Calculated properties

We ran r2SCAN on an O atom (bonded to 2 In and 1 Ga at 1.91 to 2.12 Å) in low-density non-crystalline InGaZnO₄ (mass density 4.75 g/cm³) (undefected host, quenched structure no. 4) (remark: such values missed their lab check; a learned potential made the glass) and found that its C_Q (e²qQ/h) of ¹⁷O is 5.95 MHz and its asymmetry ηQ of the quadrupole coupling tensor is 0.14.